DFT results

Ca5Au4Mg (space group P4/mmm); r2SCAN+D3(BJ); near-Fermi-level density of states (DOS, window half-width ≈ 0.2 eV) 0.651 states/eV per atom
HfTiV2Si4 (space group Pmmm, No. 47); DFT (LDA); near-Fermi-level density of states (DOS, window half-width ≈ 0.2 eV) 0.680 states/eV per atom
cupric oxide (space group Cmce, No. 64), +0.5% [100] uniaxial strain; DFT (PBEsol); near-Fermi-level density of states (DOS, window half-width ≈ 0.2 eV) 0.767 states/eV per atom; energy difference ΔE with respect to the unstrained lattice 0.211 meV/atom; uniaxial stress σ (positive in tension) 0.999 GPa
Mg2HfGa (space group P4/mmm, No. 123); LDA (VWN); near-Fermi-level density of states (DOS, window half-width ≈ 0.2 eV) 0.432 states/eV per atom; mean carrier speed at the Fermi energy 5.137 10⁵ m/s
AlB3NP3 (space group Pm, No. 6); optB88-vdW; near-Fermi-level density of states (DOS, window half-width ≈ 0.2 eV) 0.073 states/eV per atom
Ti2ZrRuN4 (space group P-6m2), on the lattice of Ti2MoRuN4; HISS; near-Fermi-level density of states (DOS, window half-width ≈ 0.2 eV) 0.563 states/eV per atom
Hf5Ni3 (space group P4/mmm, No. 123); rev-vdW-DF2; near-Fermi-level density of states (DOS, window half-width ≈ 0.2 eV) 0.904 states/eV per atom
CrB-type LaGa; hybrid DFT (HSE06); near-Fermi-level density of states (DOS, window half-width ≈ 0.2 eV) 0.579 states/eV per atom; mean carrier speed at the Fermi energy 2.617 10⁵ m/s